Computed values

Rh13Al2 in P-1 by r2SCAN meta-GGA -> magnetic moment per atom 0.00 μB per atom
Ca$_5$Y$_3$Cu$_8$O$_{16}$ in P4/mmm by r2SCAN meta-GGA -> crystal density 5.45 g/cm3, ΔE vs. competing phases 87 meV atom⁻¹, cohesive energy 5.26 eV per atom, DOS(E$_F$) 0.15 per eV per atom